Calculated properties

When an impurity atom of calcium in the Al16Ga20N36 lattice is calculated with HSE06 momentum matrix elements and transition energies, the radiative electron capture coefficient is 0.310 10⁻¹³ cm³/s.
We ran HSE06 momentum matrix elements and transition energies on the Na-O defect in Al18Ga18N36 and found that its radiative electron capture coefficient is 0.246 10⁻¹³ cm³/s.